compound & case & method & remark & result \\
\hline
NiSi$_{2}$ thermal ALD (Ni(Me-amd)2/purge/SiH$_{4}$/purge) on the Si-terminated (111) surface of NiSi$_{2}$ & doses: 10 Pa for 2 s then 100 Pa for 10 s, with 5 s purges, Me-amd: N,N'-dimethylacetamidinate & a mean-field microkinetic model on RPBE//rev-vdW-DF2 (worse than guessing on published processes) & this model missed its lab check; growth from the precursor alone may be false; the precursor already loosens a ligand as it lands; the model has no sink for the precursor's carbon, so any that stays limits growth; saturation is unsure, as dense layers rebuild the surface; unlimited, CVD-like growth from an endless supply of gas, off the film's composition, with solid C favoured & net Ni growth per cycle at 400 °C 1.2 atoms/nm²; net Si growth per cycle at 400 °C 0.0058 atoms/nm² \\
thermal ALD of Ni2Si on Ni-terminated δ-Ni2Si(100) (axes b < a < c) from Ni(tmeda)Cl2, then SiH4 & doses: 10 Pa for 2 s then 100 Pa for 10 s, with 5 s purges, tmeda: tetramethylethylenediamine & a mean-field microkinetic model on r2SCAN+rVV10//rev-vdW-DF2 (worse than guessing on published processes) & this model missed its lab check; growth from the precursor alone may be false; the model has no sink for the precursor's carbon, so any that stays limits growth; some by-products' volatility is assumed; the precursor may be bound too weakly, as this method favours another spin; saturation is unsure, as dense layers rebuild the surface; self-limited growth, off the film's composition; the amount may depend on the film's assumed reach & net Ni growth per cycle at 100 °C 17 atoms/nm²; net Si growth per cycle at 100 °C 35 atoms/nm²; net Ni growth per cycle at 200 °C 24 atoms/nm²; net Si growth per cycle at 200 °C 47 atoms/nm²; net Ni growth per cycle at 300 °C 29 atoms/nm²; net Si growth per cycle at 300 °C 59 atoms/nm² \\
NiSi thermal ALD with alternating Ni(CH$_{2}$CHCH$_{2}$)$_{2}$ and SiH$_{3}$Cl pulses, Ni(CH$_{2}$CHCH$_{2}$)$_{2}$ first, on NiSi(111) with mixed Ni–Si termination & doses: 10 Pa for 2 s then 100 Pa for 10 s, with 5 s purges & a mean-field microkinetic model on r2SCAN+rVV10//rev-vdW-DF2 (worse than guessing on published processes) & this model missed its lab check; growth from the precursor alone may be false; the model has no sink for the precursor's carbon, so any that stays limits growth; no growth of NiSi, with solid C favoured; that may be false, as this functional puts deposition too far uphill & net Ni growth per cycle at 100 °C 0.00 atoms/nm²; net Si growth per cycle at 100 °C 0.00 atoms/nm² \\